Calculated properties

We ran HSE06 hybrid DFT on In2GeS [I-42d] and found that its net magnetic moment is 0.0 μB/atom.
When Ti2DyLaO5S2 [I4mm] is calculated with r2SCANh (remark: 4f moments left out), the net magnetic moment is 0.0 μB/atom.
We ran r2SCAN+D4 on Li2LuCu2Te4 [R-3m] and found that its net magnetic moment is 0.0 μB/atom.
We ran GGA-PBEsol on Nb4CN3 [P3m1] and found that its net magnetic moment is 0.0 μB/atom.
When Pt3AuO6 (platinum gold oxide) [Cmmm] is calculated with r2SCAN meta-GGA, the net magnetic moment is 0.1 μB/atom.
When CuIn7Se10 (copper indium selenide) [P1] is calculated with r2SCAN meta-GGA, the net magnetic moment is 0.0 μB/atom.
When In6Te11Se4 [Cm] is calculated with r2SCAN+rVV10, the net magnetic moment is 0.0 μB/atom.
When BiNaP2Se6 [P21] is calculated with r2SCAN meta-GGA, the net magnetic moment is 0.0 μB/atom.